Simulation summary

Cl_O in amorphous In-Ga-Zn-O (In:Ga:Zn = 3:1:1), at an O site originally bonded to Ga at 1.83 Å, In at 2.07 Å, In at 2.20 Å, Fermi level at the conduction band minimum, against ½Cl2 and ½O2 by DD-PBE0 (remark: a learned potential made the glass; not checked against measurements; one site in one model; includes a lasting rearrangement of the glass) -> defect formation energy E^f[X^q] for q = -1 3.15 eV